DFT (PBEsol) gives K2InBiI6 [R3] an elastic Debye temperature θ_D of 93.31 K. DFT (PBEsol) predicts that LiNaBi2S4 [P2/m] has an elastic Debye temperature θ_D of 262.0 K. DFT (PBEsol) predicts that Ag2ZnSiSSe3 [Cm] (using the Ag2CdSiSSe3 cell parameters) has an elastic Debye temperature θ_D of 227.3 K. DFT (PBEsol) gives InGa2BSb4 [R3m] an elastic Debye temperature θ_D of 248.7 K. hybrid DFT (HSE06) predicts that CaAuF5 [P-1] has an elastic Debye temperature θ_D of 192.0 K. DFT (r2SCAN) predicts that Mg2SnS4 [P-3m1] has an elastic Debye temperature θ_D of 339.5 K. DFT (PBEsol) predicts that CoNiSn2 [P2_1/m] has an elastic Debye temperature θ_D of 231.2 K. PET-OMat-S (machine-learned potential) predicts that TiCrNi6 [Pmm2] has an elastic Debye temperature θ_D of 483.7 K. DFT (r2SCAN) predicts that Mg2Hg2SSe3 [P3m1] has an elastic Debye temperature θ_D of 187.5 K. DFT (r2SCAN) predicts that Ca10N4SeS3 [P1] has an elastic Debye temperature θ_D of 417.7 K. DFT (PBEsol) gives MgNa2SnS4 [I-4] an elastic Debye temperature θ_D of 194.3 K. DFT (r2SCAN) predicts that MgHgGe2P4 [I-4] has an elastic Debye temperature θ_D of 339.9 K. DFT (PBEsol) predicts that CaLa2PbO6 [R-3] has an elastic Debye temperature θ_D of 349.2 K. DFT (PBEsol) predicts that TiRu2Al5 [Pmmm] has an elastic Debye temperature θ_D of 473.8 K. DFT (PBEsol) predicts that K2TeO4 [I4/mmm] has an elastic Debye temperature θ_D of 419.0 K. DFT (r2SCAN) predicts that B3AlSb3As [Pmm2] has an elastic Debye temperature θ_D of 441.6 K. DFT (r2SCAN) gives Ba2AlSnP [P2_1/m] an elastic Debye temperature θ_D of 209.3 K. DFT (PBEsol) gives PdSiSe [Pca21] (on the lattice of PdSiS) an elastic Debye temperature θ_D of 408.9 K. DFT (r2SCAN) predicts that Ta2Nb3Pd [Cmmm] has an elastic Debye temperature θ_D of 286.5 K. MACE-MPA-0 (machine-learned potential) predicts that MnAu2Al [Pmmm] (remark: doubtful: it relaxed to a cell whose proportions differ from the given one's by over 8%) has an elastic Debye temperature θ_D of 213.2 K. DFT (PBEsol) gives NbRh2Co [Ama2] an elastic Debye temperature θ_D of 492.0 K. DFT (r2SCAN) predicts that LaY2O4 [Cmcm] (using the LaSc2O4 cell parameters) has an elastic Debye temperature θ_D of 499.7 K. DFT (r2SCAN) predicts that InSnO3 [P-31m] has an elastic Debye temperature θ_D of 310.6 K. DFT (PBEsol) predicts that Mg2OsGa3 [R-3m] has an elastic Debye temperature θ_D of 381.3 K.